Computed values

Within PBEsol, BAl$_{3}$As$_{4}$ (#38) (+1.5% biaxial strain in the (100) plane) (remark: doubtful: the gap is so narrow that the bands may be inverted) is found to have a hole effective mass m$_{h}$* harmonically averaged over directions of 0.154 m_e.